DFT results

Q: What does r2SCAN give for Au3 Cu1 In5 Sn3 (Cm, monoclinic)?
A: The mean Au–neighbor distance (8 nearest neighbors) is 2.864 angstrom and the mean Cu–neighbor distance (8 nearest neighbors) is 2.768 angstrom.

Q: What does HISS+SOC give for Pb4 S3 Se2 Sn1 (Imm2, orthorhombic) (remark: doubtful: the gap is so narrow that the bands may be inverted)?
A: The electron effective mass m* is 0.07 m₀.

Q: What does r2SCAN+rVV10 give for the (110) surface of O4 Ti1 W1 (Pmc2$_1$, orthorhombic) (3.6 Å thin film)?
A: The IP is 5.03 eV.

Q: What does HSE06 give for the (11$\bar{2}$0) surface of Cu1 Ga1 Y4 Zn2 (R$\bar{3}$m, rhombohedral) (9.9 Å thin film)?
A: The electron work function is 3.48 eV.

Q: What does PBEsol give for the (100) surface of As2 Ca1 La2 (P4/mbm, tetragonal) (4.0 Å thin film)?
A: The surface formation energy is 1.24 J/m².

Task: estimate the PBEsol result for the point defect Ba$_{Sr}$ in Al6 Sr1 Zn2 (P4/mmm, tetragonal) (1 in every 4 substituted).
Answer: substitutional energy 0.27 eV

Q: What does ωB97X give for the point defect Hg$_{Na}$ in Li1 Na1 Te2 Zn1 (P3m1, trigonal) (1 in every 9 substituted) (remark: doubtful)?
A: The calculated largest energy gap near the Fermi level is 4.163 eV, the calculated electronic gap between occupied and empty levels is 4.163 eV, the net spin magnetization integrated over the cell is 1 μ_B and the maximum local spin moment is 0.356 μ_B.

Q: What does optPBE-vdW give for the point defect V$_{In}$ (q = 0) (next to 2 In and 8 La) in In3 La5 (C2/c, monoclinic) (La-rich case, periodic cell with 32 atoms) (remark: doubtful: it includes the strain energy of another functional's geometry)?
A: The ΔE$_f$ is 0.87 eV.